Calculated properties

r²SCAN+rVV10 run on K₈Sb₂Se in Immm finished: formation energy relative to the convex hull = 16 meV/atom, E_coh per atom = 2.16 eV atom⁻¹, mass density = 2.55 g/cm^3, SOC-corrected formation energy = -0.737 eV atom⁻¹